Calculations on the recoil ejection of H from the surface of monoclinic HfO2(001) after amination, with bridging NH2 (3.8 per nm²) and bridging OH (3.8 per nm²) (H coordinated to 1 O of the surface and sitting 1.39 Å below the top atom, one run after a 6.002 eV kick straight out along the normal, lateral cell area 1.06 nm², 0 K) with r2SCAN molecular dynamics yield a ΔE_pot(t = 40.21 fs) of 5.18 eV.